Calculated properties

[ωB97M-V//ωB97X-D3(BJ)] gaseous Fe(CO)2(NO)2, name: dicarbonyldinitrosyliron (remark: spin-contaminated): Fe 3d share of the extra electron's orbital in the relaxed anion = 54 %, C 2p share of the extra electron's orbital in the relaxed anion = 14 %, O 2p share of the extra electron's orbital in the relaxed anion = 14 %, N 2p share of the extra electron's orbital in the relaxed anion = 11 %, root-mean-square radius of the extra electron's orbital in the relaxed anion = 1.7 Å
[ωB97M-V//ωB97X-D3(BJ)] gaseous Fe(NO)2, name: dinitrosyliron (remark: spin-contaminated): Fe 3d share of the extra electron's orbital in the relaxed anion = 54 %, Fe 4s share of the extra electron's orbital in the relaxed anion = 44 %